Computed values

The reaction O-H* + MoO2Cl2 → O-MoO2Cl* + HCl at a full inhibitor layer of trimethoxy(propyl)silane (bound by Si(nPr)(OMe)3 + H* → SiC5H13O2* + CH4O; 2.3 per nm²) on hydroxylated ZrO2(-111) in the monoclinic phase, with 4.5 bridging OH/nm² (1.33 nm² periodic slab, gas held at 10 Pa) was studied in transition-state theory on r²SCAN+rVV10 (remark: not checked against measurements; no saddle was found; other bonds change too; the products lie above the transition state; with estimated vibrations), where its log10 of the net rate per site in s⁻¹, ignoring competing reactions (250 °C) equals -5.6, its log10 of the net rate per site in s⁻¹, ignoring competing reactions (400 °C) equals -4.4 and its log10 of the net rate per site in s⁻¹, ignoring competing reactions (550 °C) equals -3.6.

Within r²SCAN+rVV10, polar orthorhombic (Pca21) Hf0.5Zr0.5O2 with Y on 6.25% of the cation sites, Ti on 3.12% of the cation sites and compensating vacancies on 1.56% of the O sites (stress-free, one quasi-random Zr15Hf14Y2TiO63 cell) (remark: not checked against measurements) is found to have a Hill bulk modulus of 215 GPa and a Hill shear modulus of 104 GPa.

Within scalar-relativistic CCSD(T), a free pair of neutral beryllium and sodium atoms (different orbitals for different spins, lowest state found) (remark: unlike r2SCAN's) is found to have a net number of unpaired spins (0.125 Å apart) of 1 and a net number of unpaired spins (0.15 Å apart) of 1.

A Te atom occupying an O lattice site in c-In2O3 (charge 0, atom: O with 4 In at 2.07 to 2.25 Å, 4.4 Å from the defect) was studied in r2SCAN, where its Bader charge of O (ground state) equals -1.27 e and its change in the Bader charge of O (from the perfect crystal) equals 0.02 e.

Within PBE0-D3(BJ)/SMD//B3LYP-D4, Si nitride Si-N scission by HF (Si(NH2)F2-NH2 cluster, aqueous phase) (3 extra explicit H2O, [etchant] = 1 M, associative pathway) (remark: this method missed its lab check; the change with temperature is unreliable; ωB97M-V's Si-N barriers are far below those from measured etch rates) is found to have a log10 of the Eyring rate per bond in s⁻¹ (80 °C, 1 mol/L of etchant) of 5.1.

Within HSE06, C adatom on a freestanding h-BN monolayer (remark: a charge is only barely stable) is found to have a most stable charge with Fermi level in mid gap of 0.00 e, a highest stable charge of 1 e and a lowest stable charge of -2 e.

O-deficient site (V_O) with 2 F added, close to the a-HfO2/a-In3GaZn2O8 interface (0.1 Å deep in a-HfO2, measured from interface 1) was studied in TASK (remark: one site in one model; one charge is only metastable; the glass itself may hold the carrier; the same calculation in HSE06 missed its lab check), where its transition level above valence band of amorphous In3GaZn2O8 (+1/0) equals -0.66 eV.

gaseous ZnHBr⁺ (doublet, cation of: bromohydridozinc) was studied in ωB97X-D3(BJ), where its Hirshfeld charge on the Zn atom equals 0.63 e, its Hirshfeld charge on the H atom equals -0.04 e, its Hirshfeld charge on the Br atom equals 0.41 e, its Hirshfeld spin population on the Zn atom equals 0.03, its Hirshfeld spin population on the H atom equals 0.00 and its Hirshfeld spin population on the Br atom equals 0.98.

Within r2SCAN, an O atom (neighbours Ga at 1.88 Å (which has 4 O), Ga at 1.94 Å (5 O), In at 2.12 Å (5 O); 2.93 Å from the defect) at an O vacancy (charge 0; the missing O was bonded to 3 In and 1 Ga; nearest metals Ga at 1.6 Å, In at 1.9 Å, In at 2.4 Å, In at 2.5 Å and In at 3.7 Å) in amorphous In-Ga-O with In:Ga = 3:1 (remark: not checked against measurements; a learned potential made the glass; with the core hole its sign may differ) is found to have an initial-state O 1s binding-energy shift (relative to its element's mean in the defect-free film) of 0.19 eV and an initial-state O 1s binding-energy shift (relative to the same atom without the defect) of 0.32 eV.

5 Pd atoms clustered on an α-cristobalite SiO2(101) surface having 4.9 single surface hydroxyls (one OH per Si) per nm² (minimum-energy configuration found, non-reacted with the surface) was studied in PBEsol (remark: the same calculation in r2SCAN+rVV10 missed its lab check; may include a change of the surface itself; a cluster changed between flat and heaped in this method; the flat form isn't level), where its binding energy per atom against isolated adatoms (positive if bound) equals 0.78 eV, its energy to detach one atom as an isolated adatom equals 1.23 eV, its energy per atom relative to the bulk metal equals 2.07 eV and its binding energy per atom against free atoms (positive if bound) equals 2.38 eV.

The reaction HfCp(NMe2)3 → Hf(C5H5)(NMe2)2* + NMe2* (HfCp(NMe2)3 = (cyclopentadienyl)tris(dimethylamido)hafnium) at a full inhibitor layer of bis(dimethylamino)dimethylsilane (bound by SiMe2(NMe2)2 → SiC6H17N2* + ½ H2; 1.9 per nm²) on bare Ru(0001) (1.57 nm² cell) was studied in rev-vdW-DF2//r²SCAN+rVV10 (remark: not checked against measurements; a product has no bond to the surface, and might desorb; the inhibitors move aside, over an unknown barrier), where its reaction energy (from the separated reactants to the adsorbed products) equals 1.01 eV.

An In atom (bonded to 6 O at 2.05 to 2.63 Å) in a-InGaZnO (In:Ga:Zn = 2:1:2) (non-defective cell, melt-quench realization 3) was studied in HSE06 on r²SCAN geometries (remark: such values missed their lab check, which had only other elements; a learned potential made the glass), where its quadrupole coupling C_Q of ¹¹⁵In equals -282 MHz.

Within harmonic transition-state theory on r²SCAN+rVV10//rev-vdW-DF2, Al(CH2CHCH2)(CH3)* → Al(CH2CHCH2)* + CH3* on Al/Rh-terminated RhAl(110) (remark: the same calculation in rev-vdW-DF2 missed its lab check on barriers) is found to have a log10 of the forward rate constant in s⁻¹ (200 °C) of 2.8, a log10 of the forward rate constant in s⁻¹ (300 °C) of 4.7, a log10 of the forward rate constant in s⁻¹ (400 °C) of 6.1 and a log10 of the backward rate constant in s⁻¹ (300 °C, per site at unit coverages) of 7.9.

Within PBEsol on HSE06 geometries, a vacant Ga site in beta-Ga2O3 (C2/m, no. 12) (charge +2, spin 3/2, on the Ga site with 4 O at a mean 1.84 Å, about C1 symmetry, nucleus: Ga with 6 O at 1.92 to 2.09 Å, 2.0 Å from the atom with the most spin) (remark: a lower, rearranged state exists; the state is in doubt; the ground state is unsure; the isotropic part lacks core polarization) is found to have an isotropic ⁶⁹Ga hyperfine coupling a of -29.2 MHz and an axial ⁶⁹Ga hyperfine coupling b (A∥ = a + 2b) of -0.20 MHz.

Within r²SCAN+rVV10, Sb single atom on freestanding 1H-MoS2 (monolayer) with a 21.8° tilt grain boundary of 5-7 dislocation cores and Mo-Mo bonds (adsorption site, 120-atom periodic sheet) (remark: the cell has a second, opposite boundary) is found to have a highest filled level relative to the vacuum (on the atom's side) of -5.34 eV and a lowest empty level relative to the vacuum (on the atom's side) of -5.08 eV.

Within rev-vdW-DF2, SiClI3 adsorbed on Si-terminated ZrSi2(021) (axes c < a < b) (remark: this method missed its lab check; some starts fell apart, so it may be short-lived) is found to have an adsorption energy (negative if bound) of -0.91 eV and a formation energy (against HCl(g), SiH4(g), HI(g) and H2(g)) of -3.67 eV.